| crystal | space group | method | hole mass (harmonic mean over directions) [m_e] |
|---|---|---|---|
| HfFeIrAl | F-43m | DFT-r2SCAN | 0.257 |